Computed values

compound & space group & system & functional & volume per atom [Å³ per atom] \\
\hline
Mg3Hf3NiPd5 & #35 & at 4 GPa & HSE06 & 17 \\
Al2Te5 & #36 & biaxially strained by +1% in the (001) plane & LDA & 32 \\